First-principles data

Hf3ZrAsN4Te (P3m1) by r²SCAN => heat of formation -1.60 eV/atom
Hf₃SiO₈ (P4̄3m, #215) by r²SCAN => heat of formation -3.56 eV/atom
Mg₂CdBe₂Te₅ (P2₁, #4) by r2SCAN+rVV10 => cell volume per atom 28.7 Å^3/atom
TiO2 (C2/m) by HSE06 => calculated minimum direct band gap 4.29 eV; vs observed: TiO2 (anatase, I41/amd): smallest direct gap = 3.5 eV
Sc₂Te₂Se (Immm, #71) by r²SCAN => ρ 5.01 g/cm³, E_compound − E_competing phases 50 meV/atom, atomization energy per atom 4.59 eV/atom
CuCd₂ZnS₄ (I4̄2m, #121) by r²SCAN => largest atomic magnetic moment 0.32 μB, Js 0.00 T, energy change from FM to the most stable non-FM ordering -7 meV per magnetic atom
CuScTi₂S₆ (Cm, #8) by r²SCAN => ρ 3.38 g/cm³, E_compound − E_competing phases 36 meV/atom, atomization energy per atom 4.98 eV/atom
PbNb₈O₂₁ (P2/c, #13) by r²SCAN => bulk modulus B 116 GPa